Calculated properties

We ran PBEsol+DMFT on a slab model of the (001) surface of Ni3P (about 10 Å thick, with Co for the outermost Ni) and found that its maximum dynamically screened moment of a d shell in the paramagnetic state is 0.789 μB, its largest instantaneous d-electron local moment is 1.514 μB and its m*/m_band is 1.978.
When L12 VPd3 is calculated with PBEsol+DMFT, the maximum dynamically screened moment of a d shell in the paramagnetic state is 1.728 μB and the largest instantaneous d-electron local moment is 2.442 μB.